First-principles data

At the ωB97X-D3(BJ) level, the gas-phase protolysis Al(CH3O)2F + CH3OH → Al(CH3O)3 + HF shows a Al-O distance (new bond in the first product) of 1.68 Å, a Al-O Mayer bond order (new bond in the first product) of 1.18, a Hirshfeld charge on the Al in the first product of 0.71 e, a H-F distance (new bond in the second product) of 0.93 Å and a H-F Mayer bond order (new bond in the second product) of 0.97.
According to ωB97X-D3(BJ), the product complex of the gas-phase protolysis Al(CH3CH(CH3)O)(CH3)2 + CH3OH → Al(CH3O)(CH3)2 + CH3CH(CH3)OH (spin multiplicity 1) has a Al-O distance (bond that the reaction breaks) of 1.98 Å, a Al-O Mayer bond order (bond that the reaction breaks) of 0.47, a H-O distance (bond that the reaction breaks) of 2.16 Å, a H-O Mayer bond order (bond that the reaction breaks) of 0.03, a Al-O distance (bond that the reaction forms) of 1.75 Å and a Al-O Mayer bond order (bond that the reaction forms) of 0.96.